Simulation summary

formula, symmetry, case, theory, remark, result
sphalerite (ZnS), -, "arsenic on the sulfur site, 1-in-16 replacement", DFT-LDA, doubtful, ΔE_sub 2.9 eV
WMoS3Se, Pm, "sheet, 3 layers", PBE+D3(BJ), doubtful, IP 5.6 eV
hexagonal BaSrH3NO6, "P-6, hexagonal", -, PBE+D3(BJ), doubtful, directionally averaged hole effective mass (harmonic mean) 4.030 m_0
Ga2NbSbO8, Cm, "neutral O vacancy (site 8 of 8), 36-atom cell", DFT (PBEsol), -, mean outward relaxation of the nearest neighbours around the defect -0.073 angstrom; maximum host-atom displacement 0.285 angstrom
tetragonal HfZr3CN3, "I4mm, tetragonal", "oxygen on the nitrogen site (next to 1 Hf and 5 Zr), 16.7% O doping", DFT (PBEsol), -, mean density of states in a window of roughly ±0.4 eV centred on EF 0.280 states/eV per atom
Bi2Sb2S3Te3, -, "lead on the antimony site (6-fold site) in a sheet, 1-in-4 replacement", revPBE, doubtful, E_vac − EF 6.0 eV
orthorhombic ZrGeSi(010) surface, "Fdd2, orthorhombic", 6.8 Å thick film, optB88-vdW, -, E_vac − EF 3.5 eV
orthorhombic PdNiGe2, "Pmn21, orthorhombic", "neutral nickel vacancy, 32-atom simulation cell, with respect to the elemental phases", DFT (PBEsol), -, defect formation enthalpy ΔHf 1.3 eV
orthorhombic Ag3In, "Cmmm, orthorhombic", "neutral silver vacancy (site 1 of 2), biaxial ε∥ = +0.5% on (110), 32 atoms/cell", DFT (PBE), -, mean density of states in a window of roughly ±0.4 eV centred on EF 0.311 states/eV per atom
tetragonal ZrTiN2, "P4/mmm, tetragonal", "neutral zirconium vacancy, periodic cell with 32 atoms", DFT (PBEsol), -, mean outward relaxation of the nearest neighbours around the defect 0.004 angstrom; maximum host-atom displacement 0.112 angstrom
orthorhombic Zn2Zr4NiPdIn2, "Amm2, orthorhombic", -, DFT (PBE), -, average distance between Pd and its 9 nearest neighbours 2.798 angstrom
hexagonal IrCu(11-20) surface, "P-6m2, hexagonal", 4.0 Å thick film, DFT (PBEsol), -, mean density of states in a window of roughly ±0.2 eV centred on EF 1.112 states/eV per atom
WReSe4, Cm, "sheet, 2 layers", PBE+SOC, -, mean density of states in a window of roughly ±0.2 eV centred on EF 0.395 states/eV per atom
trigonal Ta3Nb2VN6, "P31m, trigonal", -, PET-OMAD-S (machine-learned potential), -, bulk modulus K 285 GPa
TaNbO5, Pmn21, "(100) surface, 3.8 Å film", DFT (PBEsol), -, electron affinity (EA) 4.0 eV
CdZnGe2O6, R3, "neutral Ge vacancy (site 2 of 2), 40-atom cell", WC, -, M_tot per cell 4 μ_B; maximum atom-resolved spin moment 0.490 μ_B